Q: What does PBE give for CsCl-type TiRh?
A: The density is 8.339 g/cm³, the mean distance to the nearest neighbour is 2.692 Å, the lattice constant a is 3.108 Å and the mean distance from the Ti site to its 8 nearest neighbours is 2.692 Å.
Experiment gives it a = 3.126 Å (CsCl type, 1273 K, X-ray diffraction). Experiment gives TiRh (phase not stated) a density of 8.31 g/cm³.

Q: What does PBEsol give for RbSn2AsBr2 (space group P-6m2)?
A: The density is 4.972 g/cm³, the mean distance to the nearest neighbour is 3.110 Å, the lattice constant a is 4.194 Å, the lattice constant c is 12.23 Å and the mean distance from the Rb site to its 6 nearest neighbours is 3.313 Å.

Q: What does PBE give for monoclinic copper(II) bromide (space group P2_1/c, no. 14) (remark: doubtful)?
A: The density is 4.992 g/cm³ and the lattice constant a is 4.226 Å.
Measurements on CuBr2 (monoclinic, C2/m) find a density of 4.77 g/cm³.

Q: What does PBE give for orthorhombic ZrSi3Ge4 (space group Amm2, no. 38)?
A: The density is 4.017 g/cm³, the mean distance to the nearest neighbour is 2.466 Å, the lattice constant a is 3.977 Å, the lattice constant b is 8.310 Å, the lattice constant c is 11.66 Å and the mean distance from the Zr site to its 4 nearest neighbours is 2.626 Å.

Task: estimate the PBEsol result for K2TaNbO6 (space group Fm-3m).
Answer: density 5.864 g/cm³, mean distance to the nearest neighbour 2.158 Å, lattice constant a 7.976 Å and mean distance from the K site to its 12 nearest neighbours 2.820 Å

Q: What does PBEsol give for CuTiO2 (space group R-3m)?
A: The density is 5.435 g/cm³, the mean distance to the nearest neighbour is 1.901 Å, the lattice constant a is 2.913 Å, the lattice constant c is 17.89 Å and the mean distance from the Ti site to its 4 nearest neighbours is 2.021 Å.

Q: What does PBE give for orthorhombic ordered In0.5Al0.5P0.5Sb0.5 (space group Pmm2, no. 25)?
A: The density is 4.373 g/cm³, the mean distance to the nearest neighbour is 2.550 Å, the lattice constant a is 4.245 Å, the lattice constant b is 4.321 Å, the lattice constant c is 6.097 Å and the mean distance from the P site to its 4 nearest neighbours is 2.539 Å.

Task: estimate the PBEsol result for cubic ordered Ba0.5Ca0.5TiO3 (space group Fm-3m, no. 225).
Answer: density 5.087 g/cm³, mean distance to the nearest neighbour 2.123 Å, lattice constant a 7.841 Å and mean distance from the Ca site to its 12 nearest neighbours 2.772 Å

Q: What does PBE give for orthorhombic W2CrO9 (space group Cmmm, no. 65)?
A: The density is 5.821 g/cm³, the mean distance to the nearest neighbour is 1.866 Å, the lattice constant a is 5.315 Å, the lattice constant b is 15.96 Å, the lattice constant c is 3.792 Å and the mean distance from the Cr site to its 6 nearest neighbours is 1.841 Å.

Q: What does PBE+D3(BJ) give for trigonal AlSbNP (space group P3m1, no. 156)?
A: The density is 4.314 g/cm³, the mean distance to the nearest neighbour is 2.210 Å, the lattice constant a is 3.304 Å, the lattice constant c is 7.886 Å and the mean distance from the Al site to its 3 nearest neighbours is 1.913 Å.

Q: What does PBEsol give for monoclinic potassium chromite (space group C2/m, no. 12)?
A: The density is 4.380 g/cm³, the mean distance to the nearest neighbour is 2.164 Å, the lattice constant a is 5.201 Å, the lattice constant b is 3.047 Å, the lattice constant c is 6.151 Å and the β of the conventional cell is 106.8 °.

Task: estimate the LDA result for tetragonal silicon disulfide (space group P4_2/mnm, no. 136).
Answer: density 3.039 g/cm³, mean distance to the nearest neighbour 2.229 Å, lattice constant a 5.503 Å, lattice constant c 3.327 Å and mean distance from the S site to its 3 nearest neighbours 2.289 Å
Experimentally, SiS2 (orthorhombic, Ibam) has a density of 2.04 g/cm³.